First-principles data

r²SCAN predicts that tetragonal Mn3N4Si [No. 119] has a mass per unit volume of 5.06 g/cm3, a formation energy with respect to competing phases of 270 meV per atom, an E_coh per atom of 4.73 eV atom⁻¹ and a DOS(E_F) of 0.33 per eV per atom. r²SCAN predicts that rhombohedral C7Os2W8 [No. 166] has a mass per unit volume of 16.98 g/cm3, an E_coh per atom of 7.89 eV atom⁻¹ and a DOS(E_F) of 0.295 per eV per atom.